First-principles data

triclinic C<sub>14</sub>H<sub>20</sub>N<sub>2</sub>O<sub>2</sub>S (space group P-1) was studied in r2SCAN+rVV10, where its C 2p PDOS per atom integrated over occupied states equals 3.0, its occupied C 2p band centre relative to the VBM equals -4.64 eV, its H 1s PDOS per atom integrated over occupied states equals 0.7, its occupied H 1s band centre relative to the VBM equals -5.50 eV, its O 2p PDOS per atom integrated over occupied states equals 4.8 and its occupied O 2p band centre relative to the VBM equals -3.21 eV.
Within r2SCAN meta-GGA, the 99Ru Mössbauer parameters of orthorhombic F<sub>22</sub>RaRu<sub>2</sub>Xe<sub>5</sub> (space group Fmmm) is found to have a Ru IS vs. Ru metal of 0.08 mm/s, a Mössbauer quadrupole coupling of ruthenium of 0.21 mm/s, an EFG V<sub>zz</sub> (Ru) of 2.77 ×10²¹ V/m² and an asymmetry parameter of the electric field gradient at Ru of 0.03.
Within r2SCAN meta-GGA, monoclinic Au<sub>3</sub>Pd<sub>2</sub>Zn<sub>4</sub> (space group C2/m) is found to have an optical dielectric constant (real part, 633 nm) of -15 and an imaginary part of the dielectric function at 633 nm of 10.
Within r2SCAN+U, layered perovskite potassium tetrafluoromanganate(II) is found to have a bulk modulus divided by modulus of rigidity of 2.23, a longitudinal wave speed c<sub>L</sub> of 5.08 km/s, a shear-wave speed c<sub>s</sub> of 2.69 km/s, a mean acoustic wave velocity of 3.01 km/s, a T<sub>Debye</sub> of 352 K and a minimum lattice thermal conductivity of 0.90 W m⁻¹ K⁻¹.